Simulation summary

According to DFT-r2SCAN, a platinum atom occupying a gold lattice site (5-fold site) in LaAu$_{3}$In$_{4}$ [P4/mmm] (1 of 12 replaced) has a ΔE$_{sub}$ of -0.55 eV. According to SCAN+rVV10, Ga substituting for Sn in Y4CSn2 [I4/mmm] (1 in 10) (remark: doubtful: it includes the strain energy of another functional's geometry) has a ΔE$_{sub}$ of 1.12 eV. According to r2SCAN+SOC, Ga substituting for Si in CaPdAlSi2 [I-4m2] (1 in 18) (remark: doubtful: it includes the strain energy of another functional's geometry) has a ΔE$_{sub}$ of -0.07 eV. At the DFT-r2SCAN level, a cadmium atom occupying an aluminum lattice site in CsCl-type PdAl (1 of 16 replaced) shows a ΔE$_{sub}$ of 0.93 eV. According to DFT-HSE06, a tin atom occupying a zinc lattice site (14-fold site) in NbCu$_{2}$Zn$_{3}$ [P4/mmm] (1 of 12 replaced) has a ΔE$_{sub}$ of 0.34 eV. According to SevenNet-l3i5 (machine-learned potential), a strontium atom occupying a calcium lattice site in CaAuIn$_{2}$ [Cmcm] (1 of 8 replaced) (remark: doubtful: it relaxed to a cell whose proportions differ from the given one's by over 8%) has a ΔE$_{sub}$ of 0.00 eV. At the r2SCAN+D3(BJ) level, Al substituting for Ag in delafossite AgInO2 [R-3m] (1 in 16) (remark: doubtful) shows a ΔE$_{sub}$ of -1.40 eV. At the optPBE-vdW level, an indium atom occupying an aluminum lattice site (11-fold site) in Ba$_{7}$Al$_{13}$ [P-3m1] (1 of 26 replaced) (remark: doubtful: it includes the strain energy of another functional's geometry) shows a ΔE$_{sub}$ of -0.07 eV.